Simulation summary

In_Nb in NbSi2(10-12) (Si-terminated, site depth 4.1 Å) by RPBE on rescaled rev-vdW-DF2 geometries (remark: the same calculation in rev-vdW-DF2 missed its lab check on pure metals) → In-on-Nb defect formation energy E_f (chemical potentials: gas-phase InH3 − 3/2 H2 for In, elemental solid for Nb) 2.54 eV
substitutional Sb at a lattice site 0.7 Å below the stepped Mo(321) surface by rev-vdW-DF2 (remark: this method missed its lab check on pure metals) → Sb-on-Mo defect formation energy E_f (chemical potentials: gas-phase SbH3 − 3/2 H2 for Sb, elemental solid for Mo) -3.08 eV, E_seg (vs. equivalent site 4.0 Å deep, negative when this site is preferred) -2.50 eV